DFT results

r2SCAN-D4/SMD//B3LYP-D4 gives the splitting of SiH₃-GeH₃ (model cluster for SiGe) at its Si–Ge bond by the OH⁻ anion together with the N(CH₃)₄⁺ cation in aqueous medium (3 additional explicit water molecules, 1 M preassociated etchant, associative pathway) (remark: this method missed its lab check) a free energy of the pre-reaction complex with respect to the isolated reactants at 25 °C of 26.8 kJ mol⁻¹, a ΔG of TS1 for Si-O bond formation at 25 °C with respect to the separate reactants of 47.4 kJ mol⁻¹, a Gibbs energy change from the separated reactants to the first intermediate (adduct) at 25 °C of 18.5 kJ mol⁻¹, a ΔG of the second intermediate vs. separated reactants (bond broken, new group bound to the center, 25 °C) of 5.6 kJ mol⁻¹, a G_rel of the 3rd TS (H transfer, T = 25 °C, zero at separated reactants) of 3.5 kJ mol⁻¹ and a relative Gibbs energy of the post-reaction complex (25 °C, separated reactants as zero) of -60.7 kJ mol⁻¹.

rev-vdW-DF2 predicts that CH₂CCH on Al/Rh-terminated RhAl(110) with 5.9 preadsorbed Al(CH₃) per nm² (supercell area of 1.01 nm²) (remark: this method missed its lab check on clean surfaces; an adsorbed state may be short-lived) has an E_form using CH₄ gas and H₂ gas as references of 5.11 eV and an adsorption energy difference from the bare surface (positive if weaker) of 1.82 eV.

DFT-r2SCAN gives an O atom (bonded to 3 In and 1 Zn; 3.22 Å from the defect) at an O vacancy (charge +2; the missing O was bonded to 3 In; nearest metals In at 2.4 Å, In at 2.5 Å, Zn at 2.8 Å, In at 3.2 Å and In at 3.4 Å) in amorphous In-Zn mixed oxide with a molar In-to-Zn ratio of 2:1 (remark: such values missed their lab check; a learned potential made the glass) a ¹⁷O quadrupole coupling constant (C_Q) of -1.09 MHz and an EFG asymmetry parameter η of 0.69.

DFT-r2SCAN predicts that a Ga atom (with a share of the trapped electrons; neighbours O at 1.92, 1.94 and 1.95 Å; nearest metal Ga at 2.68 Å; 1.64 Å from the defect) at an O vacancy (charge 0; the missing O was bonded to 3 Ga; nearest metals Ga at 1.5 Å, Ga at 1.6 Å, Ga at 2.6 Å, In at 3.1 Å and Ga at 3.4 Å) in amorphous In-Ga mixed oxide with a molar In-to-Ga ratio of 1:2 (remark: not checked against measurements; a learned potential made the glass; with the core hole its sign may differ) has a Ga 1s binding energy shift in the initial-state approximation, relative to the Ga mean in the pristine film of -0.20 eV and an initial-state Ga 1s core-level shift (CLS) from the same atom's binding energy in the pristine structure of -0.27 eV.

PBE0-D3(BJ)/SMD//B3LYP-D4 with no outer waters gives the reaction [Au(C₃H₄N₂)(H₂O)]⁺ + C₃H₄N₂ ⇌ [Au(C₃H₄N₂)₂]⁺ + H₂O in aqueous solution (ligand, in any protonation state: imidazole) (remark: the same calculation in ωB97M-V/SMD missed its lab check; the method's mean absolute error on like measurements is 10.0 log units) a lg K for complex formation at 25 °C of 12.1.

PBEsol ΔSCF on r2SCAN+rVV10 geometries predicts that a C atom (in C2H6In; bonded to 3 H and In; one of 2 alike) of the adsorbed product of the step O-H* + InMe3 → O-InMe2* + CH4 on (111) face of TiN with a full O adlayer, one-third H-capped, occupying the positions of the missing next N layer (surface concentration Γ = 1.08 nm⁻²) (remark: not checked against measurements; an idealized termination; the product may have lower forms; the hole is probably overscreened in this small cell) has a C 1s CLS (ref.: C bonded to 3 H and In in InMe3 gas, WF of adsorbate-free surface added) of -1.49 eV.

HSE06 ΔSCF on r2SCAN+rVV10 geometries predicts that a Sn atom (in C2H7O3Sn; bonded to 3 O, and to 2 O of the surface) of the adsorbed product of the step O-Sn(OMe)3* + H2O → O-Sn(OH)(OMe)2* + MeOH (earlier: Sn(OMe)4 monomer binds at O-H and loses OMe as MeOH) on OH-terminated amorphous InGaZnO₄ (6.9 OH nm⁻²) (surface concentration Γ = 0.86 nm⁻²) (remark: its lab check passed, but had no case like this; one small patch, and a learned potential made the glass; the surface is metastable, as it has a lower form; its calibration, in a metal, may not carry over; the product may have lower forms) has a Sn 3d5/2 BE (vs. E_vac of the adsorbate-free surface, one-point calibration to experiment) of 491.99 eV.

PBEsol on rescaled r2SCAN geometries gives a free-standing (111) slab, 1.09 nm thick, of triniobium aluminide (Nb₃Al) [Pm-3n, no. 223] (atomic layers: 15, termination: Al on both faces) (remark: not checked against measurements) an energy per atom relative to the bulk crystal at 0 K (excess atoms referenced to Al metal) of 0.404 eV atom⁻¹ and a 0 K surface excess energy per nominal area with a metallic Al reservoir for off-stoichiometric atoms of 2.04 J/m².

DFT-HSE06 predicts that the N_O–Hᵢ pair in hafnium(IV) silicate (HfSiO₄) [I4₁/amd, no. 141] (most stable configuration of each charge state) (remark: not checked against measurements) has a (0/+2) transition level above the valence band of 1.18 eV, a shift per unit pressure of the (+2/0) defect level measured from the valence band edge, ET − EV of -5 meV/GPa and a pressure coefficient of the energy separation from the (+2/0) level up to the CBM of 30 meV/GPa.

r2SCAN on HSE06 geometries predicts that Tc_In in c-diindium trioxide (charge +2, spin 1, on the In site with 6 O at a mean 2.19 Å, about C2 symmetry, nucleus: Tc with 6 O at 1.90 to 2.13 Å, part of the defect and with the most spin) (remark: not checked against measurements) has an eQV_zz/h for the technetium-99 nucleus of 37.5 MHz.

ωB97M-V//ωB97X-D3(BJ) predicts that the gas-phase dissociative ionization e⁻ + ZrCl3(dmae) → ZrCl3 + dmae⁺ (rearranged) + 2 e⁻ (dmae: 2-dimethylaminoethoxo) (remark: not checked against measurements) has a thermochemical reaction threshold ΔE(0 K) of 10.29 eV.

rev-vdW-DF2//r2SCAN+rVV10 gives the reaction OH* + HCOOH → O2CH* + H2O (surface group's replacement) on hydroxylated HfO₂(-111) of the monoclinic phase, with 2.3 terminal and 2.3 bridging OH groups per nm² (cell area 1.31 nm²) (remark: not checked against measurements; no saddle was found) an overall activation energy (maximum energy increase from any state to any later state, including desorption) of 0.95 eV.

harmonic transition-state theory on r2SCAN+rVV10//rev-vdW-DF2 predicts that dissociation of adsorbed SiH₃N(CH₃)₂ into SiH₂N(CH₃)₂* and H* on Si-terminated NiSi₂(111) bearing 3.5 N(CH₃)₂ per nm² (supercell area of 1.15 nm²) (remark: the same calculation in rev-vdW-DF2 missed its lab check on clean surfaces' barriers; may be too fast, as any rise to the separated fragments isn't counted) has a log10 of the rate constant of the forward reaction in s⁻¹ at 200 °C of 2.6, a log10 of the rate constant of the forward reaction in s⁻¹ at 300 °C of 4.0, a log10 of the rate constant of the forward reaction in s⁻¹ at 400 °C of 5.0 and a log10 of the reactive uptake coefficient at 300 °C, excluding site blocking by the layer of -8.1.

DFT-r2SCAN gives an O atom (bonded to 2 In, 1 Ga and 1 Zn; 3.18 Å from the defect) at interstitial H (charge -1; as a hydroxyl; nearest metals In at 2.6 Å, Zn at 2.6 Å, Zn at 2.6 Å, In at 2.7 Å and In at 2.8 Å) in a-InGaZnO (In:Ga:Zn = 2:1:2) (remark: not checked against measurements; a learned potential made the glass; it may ionize in a larger cell; metals trap two of the electrons, and in HSE06 such forms are almost never as stable as charge +1; without the cell's charged background, about 0.2 eV higher per unit of positive charge; with the core hole its sign may differ) an O 1s binding energy shift in the initial-state approximation, relative to the O mean in the pristine film of -0.36 eV and an initial-state O 1s core-level shift (CLS) from the same atom's binding energy in the pristine structure of 0.00 eV.

DFT-r2SCAN predicts that Cl_P in gallium monophosphide (GaP) (charge 0, atom: Cl with 4 Ga at 2.37 to 2.90 Å, part of the defect) has a ground-state q_Bader(Cl) of -0.65 e.

DFT-HSE06 predicts that an O vacancy with added 2 H near the interface of La-doped HfO2/SiO2 on Si(001) (0.2 Å into the amorphous HfO2 from interface 2, the first interface of SiO2 with HfO2) (remark: one site in one model; includes a wider rearrangement of the stack; a lower structure may be missing; not checked against measurements) has a ΔE_pass (molecular H₂ reference, EF at Si midgap, negative if exothermic) of 0.35 eV.